First-principles data

compound, symmetry, case, experiment, method, result
V2MgO2F8, C2/m, -, -, HSE06+D3, lattice constant a 8.523 Å; lattice constant b 6.410 Å; lattice constant c 7.624 Å; density 2.770 g/cm³; mean distance to the nearest neighbour 1.750 Å; β of the conventional cell 116.8 °
TlLa2RbSe4, P-6m2, -, -, PBEsol, theoretical band gap 1.85 eV
NpFe2, Fd-3m, -, "ordered moment = 1.05 μB (Laves phase, polycrystal, for Fe, 5 K, neutron diffraction)", LDA, density of states within about 0.2 eV of the Fermi level 2.372 states/eV per atom; spin polarisation near the Fermi level -12.17 %; largest spin moment on one atom 0.246 μB
AgCNSe, Pnnm, "(010)-plane biaxial strain: +2.4%, cell clamped out of plane", -, PBEsol, theoretical band gap 1.72 eV
Bi2PrLi3, P-3m1, -, -, TASK, net moment 0.34 μB/atom
Al2InAgO4, P-6m2, -, -, MACE-MPA-0 (machine-learned potential), elastic constant C44 37.05 GPa; Poisson's ratio (Hill average) 0.287; longitudinal speed of sound in a polycrystal 6.391 km/s; transverse speed of sound in a polycrystal 3.494 km/s; elastic Debye temperature 506.4 K
Cd4SnSe5, R-3m, -, -, r2SCAN, energy of formation -0.60 eV/atom
Ag12NiIn3, P4/mmm, -, -, SOGGA, theoretical band gap 0.00 eV